Calculated properties

Task: estimate the DFT-HSE06 result for Ca<sub>4</sub>Sb<sub>2</sub>S (space group I-42d).
Answer: net magnetic moment 0.00 μB per atom

Q: What does DFT-HSE06 give for Li<sub>10</sub>SiP<sub>2</sub>S<sub>12</sub> (space group P4<sub>2</sub>mc)?
A: The net magnetic moment is 0.00 μB per atom.

Q: What does DFT-r2SCAN give for YAlTeO<sub>6</sub> (space group P-31c)?
A: The net magnetic moment is 0.00 μB per atom.

Task: estimate the DFT-r2SCAN result for Sr<sub>2</sub>SnO<sub>4</sub> (space group Pbam).
Answer: net magnetic moment 0.00 μB per atom

Task: estimate the DFT-PBEsol result for YbAgGe (space group P-62m).
Answer: net magnetic moment 0.00 μB per atom

Q: What does r2SCAN+rVV10 give for BiIn<sub>7</sub>Se<sub>20</sub> (space group Cm)?
A: The net magnetic moment is 0.00 μB per atom.

Q: What does r2SCAN+U give for Mg<sub>3</sub>BeFe<sub>4</sub>P<sub>16</sub>O<sub>48</sub> (space group P2)?
A: The net magnetic moment is 0.00 μB per atom.

Q: What does DFT-r2SCAN give for RuSi<sub>2</sub> (space group C2/m)?
A: The net magnetic moment is 0.00 μB per atom.

Q: What does r2SCAN+rVV10 give for Sc3AsTe3 (space group Pm-3m)?
A: The net magnetic moment is 0.00 μB per atom.

Task: estimate the rev-vdW-DF2 result for Pd<sub>5</sub>InSe<sub>2</sub> (space group I4/mmm).
Answer: net magnetic moment 0.00 μB per atom

Q: What does DFT-r2SCAN give for CuFeIrS4 (space group Imma)?
A: The net magnetic moment is 0.00 μB per atom.

Q: What does r2SCAN+rVV10 give for ZnMnB<sub>4</sub>C<sub>16</sub>N<sub>16</sub> (space group P-3m1) (remark: the magnetic order is undecided)?
A: The net magnetic moment is 0.13 μB per atom.